Sn₂GaIn₆ (space group No. 12) / DFT-r2SCAN / interband contribution to ε2 at 0.5 eV 195 / interband contribution to ε2 at 0.75 eV 119 / interband contribution to ε2 at 1 eV 83 / interband contribution to ε2 at 1.25 eV 59 / interband contribution to ε2 at 1.5 eV 41 / interband contribution to ε2 at 2 eV 20
Sc4IrPt5 (space group C2/m) / DFT-r2SCAN / interband contribution to ε2 at 0.5 eV 77 / interband contribution to ε2 at 0.75 eV 56 / interband contribution to ε2 at 1 eV 39 / interband contribution to ε2 at 1.25 eV 32 / interband contribution to ε2 at 1.5 eV 28 / interband contribution to ε2 at 2 eV 19
Al₄ZnRh (space group No. 141) / DFT-r2SCAN / interband contribution to ε2 at 0.5 eV 101 / interband contribution to ε2 at 0.75 eV 41 / interband contribution to ε2 at 1 eV 25 / interband contribution to ε2 at 1.25 eV 15 / interband contribution to ε2 at 1.5 eV 8.1 / interband contribution to ε2 at 2 eV 6.3
Ru₄LaP₃ (space group No. 123) / DFT-r2SCAN / interband contribution to ε2 at 3 eV 14 / interband contribution to ε2 at 5 eV 7.9
Zn₃NiLa₂Ge₄ (space group No. 115) / DFT-r2SCAN / interband contribution to ε2 at 0.5 eV 49 / interband contribution to ε2 at 0.75 eV 38 / interband contribution to ε2 at 1 eV 33 / interband contribution to ε2 at 1.25 eV 31 / interband contribution to ε2 at 1.5 eV 30 / interband contribution to ε2 at 2 eV 22
VTiCAs (space group No. 164) / DFT-r2SCAN / interband contribution to ε2 at 0.5 eV 70 / interband contribution to ε2 at 0.75 eV 57 / interband contribution to ε2 at 1 eV 41 / interband contribution to ε2 at 1.25 eV 36 / interband contribution to ε2 at 1.5 eV 31 / interband contribution to ε2 at 2 eV 19
Ni₈SbAs₂ (space group No. 12) / DFT-r2SCAN / interband contribution to ε2 at 3 eV 11 / interband contribution to ε2 at 5 eV 7.2
Al₃Y₂Ge₂ (space group No. 12) / DFT-r2SCAN / interband contribution to ε2 at 0.5 eV 37 / interband contribution to ε2 at 0.75 eV 42 / interband contribution to ε2 at 1 eV 36 / interband contribution to ε2 at 1.25 eV 32 / interband contribution to ε2 at 1.5 eV 28 / interband contribution to ε2 at 2 eV 28
Al₃InPt₄Sr₂ (space group No. 115) / DFT-r2SCAN / interband contribution to ε2 at 3 eV 5.3 / interband contribution to ε2 at 5 eV 4.8
CuCo₂La (space group No. 166) / DFT-r2SCAN / interband contribution to ε2 at 3 eV 12 / interband contribution to ε2 at 5 eV 5.9
Pt₃Pd₃Ti₂ (space group No. 194) / DFT-r2SCAN / interband contribution to ε2 at 0.5 eV 20 / interband contribution to ε2 at 0.75 eV 23 / interband contribution to ε2 at 1 eV 31 / interband contribution to ε2 at 1.25 eV 35 / interband contribution to ε2 at 1.5 eV 35 / interband contribution to ε2 at 2 eV 43
Ca₄GeAs (space group No. 123) / DFT-r2SCAN / interband contribution to ε2 at 0.5 eV 0.40 / interband contribution to ε2 at 0.75 eV 0.14 / interband contribution to ε2 at 1 eV 0.11 / interband contribution to ε2 at 1.25 eV 0.09 / interband contribution to ε2 at 1.5 eV 1.7 / interband contribution to ε2 at 2 eV 4.2
AlGa₂Pt₂PdZr₃ (space group No. 38) / DFT-r2SCAN / interband contribution to ε2 at 3 eV 15 / interband contribution to ε2 at 5 eV 13
SnHf₄Te₅ (space group No. 12) / r²SCAN+rVV10 / interband contribution to ε2 at 0.5 eV 12 / interband contribution to ε2 at 0.75 eV 9.4 / interband contribution to ε2 at 1 eV 11 / interband contribution to ε2 at 1.25 eV 16 / interband contribution to ε2 at 1.5 eV 14 / interband contribution to ε2 at 2 eV 12
Mg4IrZn (space group I4/mcm) / DFT-r2SCAN / interband contribution to ε2 at 0.5 eV 29 / interband contribution to ε2 at 0.75 eV 34 / interband contribution to ε2 at 1 eV 29 / interband contribution to ε2 at 1.25 eV 24 / interband contribution to ε2 at 1.5 eV 18 / interband contribution to ε2 at 2 eV 13
CuIrHf₄ (space group No. 123) / DFT-r2SCAN / interband contribution to ε2 at 3 eV 16 / interband contribution to ε2 at 5 eV 11